We ran r²SCAN on Sc3Ta2WC6 (C2/m) and found that its interband ε2 (3 eV) is 9.8 and its interband ε2 (5 eV) is 10.

We ran r2SCAN+rVV10 on Sn-119 Moessbauer spectrometry of potassium calcium tin chloride (K$_{3}$Ca$_{2}$SnCl$_{9}$) (P-3m1) and found that its isomer shift against CaSnO3 or SnO2 (Sn) is 4.43 mm/s, its quadrupole splitting (Sn) is 0.22 mm/s, its field gradient Vzz (Sn) is -2.64 ×10²¹ V/m² and its field gradient's asymmetry (Sn) is 0.00.

We ran r²SCAN on scandium nickel ruthenium boride (ScNiRu$_{2}$B) (P4/mmm) and found that its states at the Fermi level per eV per atom of its element (Sc 3d) is 0.073, its states at the Fermi level per eV per atom of its element (Ni 3d) is 0.62, its states at the Fermi level per eV per atom of its element (Ru 4d) is 1.00 and its states at the Fermi level per eV per atom of its element (B 2p) is 0.034.

When intermetallic ZrCrMn (Imma) is calculated with r²SCAN, the nearest neighbours (Cr–Mn) is 2.57 Å and the nearest neighbours (Zr–Mn) is 2.95 Å.

We ran r²SCAN on Y4Ru2Au (R-3m) and found that its interband ε2 (0.5 eV) is 50, its interband ε2 (0.75 eV) is 44, its interband ε2 (1 eV) is 38, its interband ε2 (1.25 eV) is 27, its interband ε2 (1.5 eV) is 32 and its interband ε2 (2 eV) is 18.

We ran r2SCAN+rVV10 on sodium gallium hafnium bromide (NaGaHfBr$_{6}$) (P-31c) and found that its hole mass (in the ab plane) is 0.61 m_e and its hole mass (along c) is 0.64 m_e.

We ran r²SCAN on Zn3Al7 (C2/m) and found that its volume is 15.6 Å³/atom.

When Cs$_{5}$SbSe$_{4}$Cl$_{2}$ (Amm2) is calculated with r2SCAN+rVV10, the mean Bader basin volume (Cs) is 39.5 Å³, the mean Bader basin volume (Sb) is 22.4 Å³, the mean Bader basin volume (Se) is 43.4 Å³ and the mean Bader basin volume (Cl) is 38.6 Å³.

We ran r2SCAN shifted to the HSE06 gap on SrPuB$_{2}$O$_{6}$ (R-3) and found that its refractive index at 589 nm (across c) is 1.86 and its refractive index at 589 nm (along c) is 1.78.

When intermetallic Y$_{2}$MgRh$_{2}$ (C2/c) is calculated with r²SCAN, the reflectance (450 nm) is 52 %, the reflectance (550 nm) is 49 %, the reflectance (633 nm) is 51 % and the reflectance (650 nm) is 51 %.

We ran r²SCAN on BaPtCu (P-6m2) and found that its interband ε2 (0.5 eV) is 4.9, its interband ε2 (0.75 eV) is 5.1, its interband ε2 (1 eV) is 6.9, its interband ε2 (1.25 eV) is 12, its interband ε2 (1.5 eV) is 11 and its interband ε2 (2 eV) is 11.

We ran r²SCAN on rubidium thallium bismuth fluoride (RbTl$_{2}$BiF$_{6}$) (P2$_{1}$/c) and found that its energy above hull is 45 meV/atom, its cohesive energy is 3.62 eV/atom, its density is 6.35 g/cm³ and its formation energy with spin-orbit coupling is -2.275 eV/atom.